Simulation summary

cubic SrMg(110)/cubic BaS(100) interface; r²SCAN+rVV10 (remark: this method failed a lab check: work of separation); interface separation energy: 0.508 J m-2
tetragonal Rh₂CdSi (No. 123); r2SCAN; atomic volume: 14.4 Å³/atom
Pm-3m YZn(100) on P-3m1 CaO2H2(0001), fit 2; r²SCAN+rVV10 with HSE06 band edges (remark: this method failed a lab check: a barrier's change between two metals on one substrate); Schottky barrier height for electrons: 0.439 eV; Schottky barrier height for holes: 5.70 eV
vertical antimonene/WS₂ heterostructure of monolayers; HSE06 with r²SCAN's spin-orbit shift; calculated energy gap of WS₂: 2.04 eV; calculated energy gap of antimonene: 1.47 eV
InSe(0001) [P6₃/mmc]/cubic Si(110) interface, fit 3; r²SCAN+rVV10; interface separation energy: 0.592 J m-2; closest atomic contact across the interface: 2.30 angstrom; interfacial dipole: 0.413 eV
tetragonal CaO₂(001)/cubic CaS(100) interface; r²SCAN+rVV10; interface separation energy: 0.487 J m-2; closest atomic contact across the interface: 2.48 angstrom; interfacial dipole: -0.206 eV
interface of InGaP (In content 50%) with In₀.₅Al₀.₂₅Ga₀.₂₅As₀.₂₅P₀.₇₅ on GaAs(001); HSE06+SOC; ΔEc (In₀.₅Al₀.₂₅Ga₀.₂₅As₀.₂₅P₀.₇₅ relative to In₀.₅Ga₀.₅P): 0.0323 eV; ΔEv (In₀.₅Ga₀.₅P relative to In₀.₅Al₀.₂₅Ga₀.₂₅As₀.₂₅P₀.₇₅): -0.0713 eV; calculated energy gap of In₀.₅Ga₀.₅P: 1.94 eV; calculated energy gap of In₀.₅Al₀.₂₅Ga₀.₂₅As₀.₂₅P₀.₇₅: 1.90 eV
Pmc21 ScAlN2(010) [wurtzite (10-10)] on Fm-3m SrF2(110); r²SCAN+rVV10; interface separation energy: 1.08 J m-2; closest atomic contact across the interface: 2.12 angstrom; interfacial dipole: 1.85 eV